Calculated properties

(001)-oriented polar orthorhombic Hf₀.₅Zr₀.₅O₂ (space group Pca2_1) between short-circuited titanium-terminated TiN(111) electrodes, 8 cation planes thick, ordered alloy, rock-salt TiN strained to fit the film, abrupt single-domain model, polarization counted from cubic fluorite, with 1/2 F added for each outermost cation at its top interface by RPBE on r2SCAN+rVV10 geometries (remark: not checked against measurements; sensitive to spin) → difference between the polarities in the two interfaces' mean electron barrier (polarized up minus down) 0.26 eV
gas-phase reaction RuO4 + Si(NH2)4 → RuO3(NHSi(NH2)3)(OH), second reactant: a molecular model of an amino group; surface modeled: silicon nitride by PBE0-D3(BJ)//ωB97X-D3(BJ) (remark: not checked against measurements; spin-contaminated; part of the path wasn't followed, so the barrier may be higher) → activation enthalpy at 298 K (from separated reactants, singlet path) 116.1 kJ/mol
Si₂N₂O (disilicon dinitride oxide) (No. 36), antisite nitrogen on the oxygen sublattice neighboring an oxygen monovacancy, charge 0, spin 1/2, about Cs symmetry, nucleus: Si with 4 N at 1.69 to 1.73 Å, 1.69 Å from the atom with the most spin, mean of 2 alike by HSE (remark: the isotropic part lacks core polarization) → principal ²⁹Si hyperfine value (smallest in size) 30.0 MHz, principal ²⁹Si hyperfine value (middle in size) 32.7 MHz, principal ²⁹Si hyperfine value (largest in size) 33.9 MHz
gas-phase reaction Zr(OEt)4 + HF → ZrF(OEt)3 + EtOH by transition-state theory on PBE0-D3(BJ) (remark: not checked against measurements; the reactants first form a complex; the barrier from the reactants' complex may be much higher; at the collision or kT/h limit) → log10 of the rate per molecule in s⁻¹ under 100 Pa of the co-reactant (200 °C) 6.9